crystal, system, functional, remark, result
amorphous HfO2 surface with an OH density of 6.7 nm⁻², "reaction O-H* + HfCl4 → O-HfCl3* + HCl at a full inhibitor layer of benzenethiol (bound by PhSH + OH* → C6H5S* + H2O; 4.2 per nm²), supercell area of 1.19 nm²", r2SCAN+rVV10, not checked against measurements; one patch of a glass that a learned potential made; other bonds change too, reaction energy (from the separated reactants to the separated products) 0.53 eV
the reaction AlH(CH3)2F* + RuF4* → Ru(CH3)F4* + AlH(CH3)F* on Al-terminated RuAl(100), -, r2SCAN+rVV10//rev-vdW-DF2, this method puts whole depositions too far uphill, reaction energy (each species adsorbed separately) 0.38 eV
hydrogenated amorphous silicon carbon nitride (SiCN:H) with 39 at.% H (model composition Si36N22C28H54), "reaction Si-C + H2O → Si-OH + H-C of one molecule with one Si-C bond, for one 1.92 Å Si–C bond selected for low transition-state energy, attacked Si coordinated by 2 N and 2 C, leaving C by 1 H and 3 Si, at 93°, 102° and 146° to the breaking bond", r2SCAN+rVV10, this method missed its lab check on reaction energies; the glass is a bond-switching model, "reaction energy (from the free gas and the empty glass, negative if favourable) -1.08 eV"
amorphous SiO2 surface with an OH density of 4.1 nm⁻², "reaction O-H* + HfCp(NMe2)3 → O-Hf(C5H5)(NMe2)2* + HNMe2 (HfCp(NMe2)3 = (cyclopentadienyl)tris(dimethylamido)hafnium) at a full inhibitor layer of methanesulfonic acid (bound by MeSO3H + OH* → CH3SO3* + H2O; 3.4 per nm²), less one molecule per cell,, supercell area of 1.45 nm²", r2SCAN+rVV10, not checked against measurements; one patch of a glass that a learned potential made; the slab has a lower form, reaction energy (from the separated reactants to the separated products) -0.58 eV
formation of Ta(HCl)(NH)Cl3* from Ta(NH2)Cl4* on the N-terminated (10-11) facet of ε-phase TaN, -, r2SCAN+rVV10//rev-vdW-DF2, this method puts whole depositions too far uphill; a bond is so stretched that an adsorbate may be little more than its pieces, reaction energy (each species adsorbed separately) 1.40 eV
surface reaction RuH(PF3)4_ads → Ru(PF3)4_ads + H_ads on single-crystal Ru(0001), -, rev-vdW-DF2, this method puts whole depositions too far uphill; a bond is so stretched that an adsorbate may be little more than its pieces, reaction energy (each species adsorbed separately) -0.33 eV
"CuH_ads → Cu_ads + H_ads on θ-CuAl2(001), Al-terminated", -, RPBE//rev-vdW-DF2, this method puts whole depositions too far uphill; the surface itself rearranges, reaction energy (each species adsorbed separately) 0.32 eV
TiN(100) (clean surface), "reaction HfCp(NMe2)3 → C11H22HfN3* + H* (by C-H scission, with the H going to the surface's N; HfCp(NMe2)3 = (cyclopentadienyl)tris(dimethylamido)hafnium), supercell area of 1.16 nm²", rev-vdW-DF2//r2SCAN+rVV10, not checked against measurements, "reaction energy (from the separated reactants to the adsorbed products, with the surface annealed) -0.63 eV"
dissociation of adsorbed Si2Cl6 into adsorbed SiCl2SiCl3 and adsorbed Cl on the Si-terminated (021) surface of C49-TiSi2 (indexed with a < c < b), -, r2SCAN+rVV10//rev-vdW-DF2, not checked against measurements, reaction energy (each species adsorbed separately) -1.30 eV
H-terminated Si(111), "reaction SiHSiH3(g) + H* → SiH2(SiH3)* (insertion in a surface bond) at a surface Si atom, surface supercell of 1.15 nm²", rev-vdW-DF2//r2SCAN+rVV10, not checked against measurements; a structure isn't fully relaxed, reaction energy (from the separated reactants to the product) -2.81 eV
amorphous TiO2 surface with an OH density of 4.1 nm⁻², "reaction Ru(EtCp)(NC4H4) → RuC11H13N(H)* (in which the surface's O-H bond parts, with what it took from the surface in brackets; Ru(EtCp)(NC4H4) = (ethylcyclopentadienyl)(pyrrolyl)ruthenium), supercell area of 1.46 nm²", rev-vdW-DF2//r2SCAN+rVV10, not checked against measurements; one patch of a glass that a learned potential made, reaction energy (from the separated reactants to the adsorbed products) -1.63 eV
the reaction SiCl2N(C(CH3)(NCH3))(CH3)* → SiClN(C(CH3)(NCH3))(CH3)* + Cl* on Ni/Si-terminated NiSi(111), -, r2SCAN+rVV10//rev-vdW-DF2, not checked against measurements, reaction energy (each species adsorbed separately) -0.27 eV
the reaction Si2H6* → SiH3SiH2* + H* on Si-terminated NiSi2(111), -, rev-vdW-DF2, not checked against measurements, reaction energy (each species adsorbed separately) -0.76 eV
CH3CCHC(CH3)O(ads) → CH3CCHC(CH2)O(ads) + H(ads) on CoSi(100) with mixed Co/Si termination, -, rev-vdW-DF2, not checked against measurements, reaction energy (each species adsorbed separately) 0.21 eV
methyl-terminated OSG (SiCOH) with Me/Si ≈ 0.33 (Si30C10O55H30 cell), "reaction Si-O + NH3 → Si-NH2 + H-O of one molecule with one Si-O bond, representative scissile bond of 1.6 Å, attacked Si center 4-fold coordinated by O, departing O 2-fold by Si with a bond angle of 153°", r2SCAN on r2SCAN+rVV10 geometries, the same calculation in r2SCAN+rVV10 missed its lab check on reaction energies; the glass is a bond-switching model, "reaction energy (from the free gas and the empty glass, negative if favourable) 1.26 eV"
bare W(110), "reaction TiCl4 → TiCl2* + Cl* + Cl* (in which further bonds part too), 1.13 nm² cell", RPBE//r2SCAN+rVV10, not checked against measurements; other bonds change too, "reaction energy (from the separated reactants to the adsorbed products, with the surface annealed) -1.91 eV"
reaction Al(MeCp)I2* → AlI2* + (MeCp)* on Al/Sc-terminated Al3Sc(111), -, RPBE//rev-vdW-DF2, this method puts whole depositions too far uphill, reaction energy (each species adsorbed separately) -0.38 eV
F-precovered Mo(110) (10.7 × 10¹⁴ F cm⁻²): H2* → 2 H*, A = 1.12 nm², rev-vdW-DF2, not checked against measurements; an adsorbed state may be short-lived; the layer has a lower arrangement that the search missed, reaction energy (each species adsorbed separately) -0.84 eV
phosphosilicate glass (PSG) with P:Si = 1:8 (Si32P4O74 model), "reaction P-O + HF → P-F + H-O of one molecule with one P-O bond, one site picked for a low-lying product, d(P–O) = 1.59 Å, ∠P–O–P = 132°, attacked P bound to 4 O, leaving O to 2 P", r2SCAN on r2SCAN+rVV10 geometries, the same calculation in r2SCAN+rVV10 missed its lab check on reaction energies; the glass is a bond-switching model, "reaction energy (from the free gas and the empty glass, negative if favourable) -0.58 eV"
hydrogenated a-SiC containing 42 atom % H (Si40C44H60 supercell), "reaction Si-Si + NH3 → Si-NH2 + H-Si of one molecule with one Si-Si bond, lowest among the bonds of this kind examined", r2SCAN on r2SCAN+rVV10 geometries, the same calculation in r2SCAN+rVV10 missed its lab check on reaction energies; the glass is a bond-switching model, "reaction energy (from the free gas and the empty glass, negative if favourable) -0.14 eV"
"Ir–CO bond cleavage in adsorbed Ir(CO), giving Ir* + CO*, on Ir(111)", -, RPBE//rev-vdW-DF2, this method puts whole depositions too far uphill, reaction energy (each species adsorbed separately) 0.26 eV
SiH3Cl* → SiH3* + Cl* on Si-terminated CoSi2(111) with 16.1 Si/nm² preadsorbed, A = 1.12 nm², RPBE//rev-vdW-DF2, not checked against measurements, reaction energy (each species adsorbed separately) -0.78 eV
organosilicate glass (SiCOH) with two methyl groups to three Si (modelled as Si27C18O45H54), "reaction Si-CH3 + HBr → Si-Br + CH4 of one molecule with one Si-CH3 bond, lowest found in a search over such bonds", r2SCAN on r2SCAN+rVV10 geometries, the same calculation in r2SCAN+rVV10 missed its lab check on reaction energies; the glass is a bond-switching model, "reaction energy (from the free gas and the empty glass, with the by-product removed to the gas, negative if favourable) -1.07 eV"
H/Al0.25Ga0.75N(0001), "reaction H* + H* → H2(g) (recombinative desorption) at two neighbouring top atoms (Ga-H and Ga-H), H adatoms at 0.75 per surface atom, 1.04 nm² cell", RPBE//r2SCAN+rVV10, not checked against measurements; one random arrangement of the alloy, "reaction energy (to the separated products) 1.98 eV; reaction energy (to the adsorbed products, before desorption) 2.00 eV; desorption energy of the gaseous product -0.02 eV"